DFT results

Calculations on the (112) Ga1 O3 Si1 surface (I4₁/a) with r2SCAN (remark: may be polar) yield a γ_surf of 0.9 J m-2.
With Boltzmann equation in the hybrid HSE06, with Ba's mass set to 10, we obtain for Ba1 O9 Ti4 (Pmmn) (temperature: 300, mass of: Ba, mass: 10.0) a wave-like tunneling fraction of κ_L at room temperature from the HSE06 Boltzmann transport equation with one element's atomic mass altered of 28.72 %, a relative contribution of four-phonon processes to the scattering of heat-carrying modes at room temperature, from the HSE06 Boltzmann transport equation with the atomic mass of one element modified of 11.6 %, a 50% heat accumulation mean free path Λ_50 at room temperature from the Boltzmann transport equation (HSE06, mass substitution on one element) of 5.3 nm, an a-axis phonon thermal conductivity κ_ph at room temperature from HSE06 Boltzmann transport with one element's mass artificially changed of 4.27 W m⁻¹ K⁻¹, a lattice thermal conductivity along the b axis at room temperature from the Boltzmann transport equation in HSE06 with the atomic mass of one element changed of 2.57 W m⁻¹ K⁻¹ and a HSE06 phonon thermal conductivity in the c direction at room temperature from the Boltzmann transport equation with the mass of one atomic species changed of 2.50 W m⁻¹ K⁻¹.
With r2SCAN+rVV10, we obtain for the (001) surface of Cs3ReO4 (I-42m) a γ_surf of 0.5 J m-2.
Calculations on Nb2 Pd3 Se8 (Pbam) with r2SCAN+rVV10 yield a lattice contribution to the thermal conductivity along a at room temperature (Boltzmann transport, r2SCAN functional) of 3.16 W m⁻¹ K⁻¹, a b-axis lattice thermal conductivity at room temperature from the Boltzmann transport equation with r2SCAN of 2.52 W m⁻¹ K⁻¹, a κ_L along c at room temperature (r2SCAN-BTE) of 20.60 W m⁻¹ K⁻¹, a r2SCAN BTE mean free path Λ_50 at 50% thermal conductivity accumulation at room temperature of 81.8 nm, a κ_L (avg., isotopically pure, 300 K, r2SCAN-BTE) of 9.07 W m⁻¹ K⁻¹ and a four-phonon contribution to the total scattering rate of heat-carrying phonons at room temperature (BTE, r2SCAN) of 6.5 %.
With Meep, on r2SCAN, we obtain for Hf1 Hg6 (P4/mmm) a wire-grid polarisation extinction ratio for 193 nm light of 3.3 dB and a wire grid polarizer transmission (193 nm) of 20 %.
Calculations on Cd5Te4S (R3m) with AMSET without the carriers' screening of phonons (r2SCAN's bands fitted to HSE06's, with spin-orbit coupling) yield an AMSET-calculated hole mobility μ_h at 600 K of 36 cm²/(V s), a peak thermoelectric power factor (PF) for holes calculated with AMSET at 600 K of 4.1 μW/(cm K²), a Seebeck coefficient calculated with AMSET at 600 K and a hole concentration of 10¹⁹ cm⁻³ of 263 μV K⁻¹, a peak p-type ZT at 600 K with an assumed lattice thermal conductivity of 0.18, an AMSET-calculated p-type mobility at 600 K along the axis with the second-highest mobility of 53 cm²/(V s) and an inverse hole lifetime due to polar phonons in the impurity-free crystal at 600 K of 103.2 per ps.
With r2SCAN, we obtain for Cr1 Cu1 Se4 Ti1 (Imma) a shear modulus μ of 32 GPa and an E of 85 GPa.
Calculations on CaGaN (P4/nmm) with r2SCAN with the coupling to phonons yield a r2SCAN Sommerfeld coefficient of 1.27 mJ/(mol K²).